According to DFT (r2SCAN), Cs2PO3F [Pnma] has a mean phonon frequency (Cs) of 61 cm-1, a mean phonon frequency (P) of 617 cm-1, a mean phonon frequency (O) of 454 cm-1 and a mean phonon frequency (F) of 294 cm-1.
According to DFT (r2SCAN), Ir1 Mn2 S4 [P4_122] has a mean phonon frequency (Mn) of 176 cm-1, a mean phonon frequency (Ir) of 143 cm-1 and a mean phonon frequency (S) of 276 cm-1.